DFT results

Calculations on Sc on Si's site at the Si core of the basal 90° Shockley partial in SiC in P63mc (4H polytype, Burgers vector 1/3⟨1-100⟩, line along ⟨11-20⟩, glide plane (0001), core structure: glide set, with the single-period reconstruction, one defect per 12.3 Å of line) with r²SCAN (remark: this method missed its lab check in Si; the clean core has a lower form, which was corrected for) yield a segregation energy from the bulk (charge state -1) to the dislocation core (charge state 0), Fermi level at mid-gap, sign chosen so that positive means attraction of 1.34 eV, an Eb to the dislocation (q = 0, Eb > 0 attractive) of 2.41 eV and an Eb to the dislocation (q = -1, Eb > 0 attractive) of 1.26 eV.